Simulation summary

formula  symmetry  case  method  remark  result
HfO2  Pca21  Ti on Hf's site, net spin 0 μB at charge 0 and 1 μB at charge -1  HSE06 + one-dimensional multiphonon theory  depends on where the coupling is taken; such values missed their lab check badly, and real capture can be far faster  electron trapping cross-section at room temperature, direct multiphonon mechanism, trap charge 0 before capture 9.2e-18 cm²; electron trapping cross-section at 150 K, direct multiphonon mechanism, trap charge 0 before capture 4.1e-18 cm²; electron trapping cross-section at 450 K, direct multiphonon mechanism, trap charge 0 before capture 2.7e-17 cm²; direct multiphonon electron capture coefficient at room temperature for the defect in charge state 0 7.8e-11 cm³/s; E_a of the electron capture cross section around 300 K, defect initially in charge state 0 0.06 eV
zinc-blende SiGe  F-43m  Mn on Si's site, an ordered alloy, net spin 4 μB at charge -1 and 5 μB at charge -2  HISS + one-dimensional multiphonon theory with HSE06 coupling  other routes probably dominate; such values missed their lab check badly, and real capture can be far faster  electron trapping cross-section at room temperature, direct multiphonon mechanism, trap charge -1 before capture 4.2e-22 cm²
wurtzite gallium nitride  -  Ag substituting for Ga, spin state with total moment 1 μB for defect charge -1 and 0 μB for defect charge -2, metastable form of the defect at charge -1  r2SCAN + one-dimensional multiphonon theory with HSE06 coupling  the carrier changes its orbital on the way; from an extrapolated curve; other routes probably dominate; depends on where the coupling is taken; such values missed their lab check badly, and real capture can be far faster  direct multiphonon hole capture cross-section at room temperature, charge state -2 6.4e-19 cm²
beta-Si3N4  P63/m  interstitial C, net spin 1 μB at charge -1 and 0 μB at charge -2, in a metastable form at charge -1  HISS + one-dimensional multiphonon theory with HSE06 coupling  from an extrapolated curve; other routes probably dominate; near or past the s-wave limit, so it only shows fast capture; depends on where the coupling is taken; such values missed their lab check badly, and real capture can be far faster  direct multiphonon hole capture cross-section at room temperature, charge state -2 6.6e-19 cm²